* SrTiSb2 in R-3m: DFT-PBEsol (remark: without LO-TO splitting) ω_max(Γ) 215 cm⁻¹